First-principles data

rev-vdW-DF2 gives SiFI on Ni-terminated delta-Ni2Si(100) (axes b < a < c) (remark: an adsorbate has partly split) a net Bader charge on the adsorbate of 0.23 e, a work function change on adsorption (one adsorbate per 1.05 nm²) of 0.17 eV and a highest harmonic wavenumber of the adsorbate of 826 cm-1. r²SCAN+rVV10 gives hexafluorobutadiene adsorbed on bare rutile SnO2(110) (molecular adsorbate, areal density 0.78 nm⁻²) (remark: electrons probably enter the slab's conduction band, so it's sensitive to the cell and method; a lower structure may have been missed) a net Bader charge on the adsorbate of 1.06 e and a vacuum level shift on adsorption of -0.83 eV. rev-vdW-DF2 gives Hf(HN(CH3)2)(N(CH3)2)3(NH2) adsorbed on Hf/N-terminated HfN(100) (remark: the program warned about an electronic state) a net Bader charge on the adsorbate of -0.86 e, a work function change on adsorption (one adsorbate per 1.54 nm²) of -0.88 eV and a highest harmonic wavenumber of the adsorbate of 3433 cm-1. r²SCAN+rVV10 gives RuCpEt(CO)2 adsorbed on dried amorphous SiO2, with strained, exposed Si and 1.4 free OH per nm² (molecular adsorbate, areal density 0.69 nm⁻²) (remark: one small patch, and a learned potential made the glass; the surface is metastable, as it has a lower form) a net Bader charge on the adsorbate of 0.05 e and a vacuum level shift on adsorption of -0.16 eV. rev-vdW-DF2 gives Rh(CH2CHCH) on Rh(111) a net Bader charge on the adsorbate of -0.08 e, a work function change on adsorption (one adsorbate per 1.01 nm²) of -0.83 eV and a highest harmonic wavenumber of the adsorbate of 3083 cm-1. rev-vdW-DF2 gives the CoH(PF3)4/CoAl(110) adsorption system (Al/Co-terminated, 1.9 PF3/nm² preadsorbed) (surface cell area 1.6 nm²) a net Bader charge on the adsorbate of -0.12 e, a work function change on adsorption of -0.14 eV and a highest harmonic wavenumber of the adsorbate of 1915 cm-1. r²SCAN+rVV10 predicts that NH2 adsorbed on Si(100)-(2×1), with one Cl on each dimer atom (coverage 0.85 per nm², intact) (remark: at best metastable, as a reacted form is lower in r2SCAN+rVV10; a bond of the surface opens; some Bader basins are ill defined) has a net Bader charge on the adsorbate of -0.76 e. rev-vdW-DF2 predicts that CH3CH2CH2 adsorbed on the (10-12) facet of NbSi2 with Si as the terminating layer has a net Bader charge on the adsorbate of -0.65 e, a work function change on adsorption (one adsorbate per 1.53 nm²) of -0.39 eV and a highest harmonic wavenumber of the adsorbate of 3012 cm-1. rev-vdW-DF2 gives CH2ICH on W(110) (remark: some starts fell apart, so it may be short-lived) a net Bader charge on the adsorbate of -0.82 e, a work function change on adsorption (one adsorbate per 1.14 nm²) of -0.60 eV and a highest harmonic wavenumber of the adsorbate of 3008 cm-1. r²SCAN+rVV10 predicts that GaEt3 adsorbed on hydroxylated bixbyite Y2O3(111), with 3.1 bridging OH per nm² (molecular adsorbate, areal density 0.52 nm⁻²) has a net Bader charge on the adsorbate of -0.16 e and a vacuum level shift on adsorption of 0.40 eV. r²SCAN+rVV10 predicts that TiCl4 adsorbed on GaAs(100)-(2×2), ending in As-S pairs (coverage 0.78 per nm², intact) has a net Bader charge on the adsorbate of -0.18 e and a vacuum level shift on adsorption of 0.54 eV. r²SCAN+rVV10 gives AlCl3/fluorinated w-ZnO(10-10) (11.9 F nm⁻²) (molecular adsorbate, areal density 0.75 nm⁻²) (remark: the surface is metastable, as it has a lower form; at best metastable, as a reacted form is lower in r2SCAN+rVV10; a bond of the surface opens) a net Bader charge on the adsorbate of 0.22 e and a vacuum level shift on adsorption of -0.15 eV. rev-vdW-DF2 predicts that CH3CH2CH on Ru(0001) has a net Bader charge on the adsorbate of -0.38 e, a work function change on adsorption (one adsorbate per 1.02 nm²) of -0.49 eV and a highest harmonic wavenumber of the adsorbate of 3014 cm-1. rev-vdW-DF2 predicts that Ta(N(CH3)2)2 adsorbed on N-terminated ε-TaN(10-11) has a net Bader charge on the adsorbate of 0.66 e, a work function change on adsorption (one adsorbate per 1.12 nm²) of -0.98 eV and a highest harmonic wavenumber of the adsorbate of 3010 cm-1. rev-vdW-DF2 predicts that Al(CH3)2Cl2 adsorbed on the (100) facet of RuAl with Al as the terminating layer has a net Bader charge on the adsorbate of -1.24 e, a work function change on adsorption (one adsorbate per 1.07 nm²) of 0.38 eV and a highest harmonic wavenumber of the adsorbate of 3013 cm-1. rev-vdW-DF2 gives the SiHCl2 adsorbate on (021)-oriented C49 TiSi2 terminated by its Si plane (lattice constants a < c < b) a net Bader charge on the adsorbate of -0.40 e, a work function change on adsorption (one adsorbate per 1.36 nm²) of 0.04 eV and a highest harmonic wavenumber of the adsorbate of 1724 cm-1. rev-vdW-DF2 predicts that H_ad on Mo(110) has a net Bader charge on the adsorbate of -0.46 e, a work function change on adsorption (one adsorbate per 1.12 nm²) of 0.00 eV and a highest harmonic wavenumber of the adsorbate of 1160 cm-1. rev-vdW-DF2 predicts that SiCl2SiCl3 adsorbed on Si-terminated CoSi2(111) precovered with 2.7 Co per nm² (surface cell area 1.12 nm²) (remark: an adsorbate has partly split) has a net Bader charge on the adsorbate of -0.14 e, a work function change on adsorption of 0.42 eV and a highest harmonic wavenumber of the adsorbate of 536 cm-1. rev-vdW-DF2 gives CH2N on Pt(111) a net Bader charge on the adsorbate of -0.34 e, a work function change on adsorption (one adsorbate per 1.29 nm²) of -0.47 eV and a highest harmonic wavenumber of the adsorbate of 3099 cm-1. r²SCAN+rVV10 gives SiMe3(NHSiMe3) adsorbed on TiN(111), with a full layer of NH in the places of the next N (molecular adsorbate, areal density 0.68 nm⁻²) (remark: an idealized termination) a net Bader charge on the adsorbate of -0.01 e and a work function change on adsorption of 0.16 eV. rev-vdW-DF2 gives CH3N(C)CHC on Co(0001) a net Bader charge on the adsorbate of -0.82 e, a work function change on adsorption (one adsorbate per 0.85 nm²) of -1.13 eV and a highest harmonic wavenumber of the adsorbate of 3081 cm-1. rev-vdW-DF2 predicts that adsorbed H2 on NiSi(111) (mixed Ni/Si termination, 10.4 Si/nm² preadsorbed) (surface cell area 1.16 nm²) has a net Bader charge on the adsorbate of -0.02 e, a work function change on adsorption of 0.00 eV and a highest harmonic wavenumber of the adsorbate of 4245 cm-1. r²SCAN+rVV10 predicts that adsorbed SiI4 on hydroxylated alpha-Al2O3(0001), 15.3 bridging OH/nm² (molecular adsorbate, areal density 0.73 nm⁻²) has a net Bader charge on the adsorbate of 0.06 e and a vacuum level shift on adsorption of -0.05 eV. rev-vdW-DF2 predicts that CH3CHCHC adsorbed on Si-terminated TiSi(210) (axes b < c < a) has a net Bader charge on the adsorbate of -1.43 e, a work function change on adsorption (one adsorbate per 0.97 nm²) of -0.28 eV and a highest harmonic wavenumber of the adsorbate of 3013 cm-1.